Calculated properties

[r²SCAN with spin-orbit coupling, ΔSCF scaled to measurement] pyrochlore scandium pyrogermanate: energy of Bi³⁺'s A band in absorption = 4.66 eV
[r²SCAN with spin-orbit coupling, ΔSCF scaled to measurement] Sr2La3In2TaO12 in P-1, ion: Bi3+, site: La2: energy of Bi³⁺'s A band in absorption = 3.73 eV
[r²SCAN with spin-orbit coupling, ΔSCF scaled to measurement] scandium carbodiimide in R-3c: energy of Bi³⁺'s A band in absorption = 3.13 eV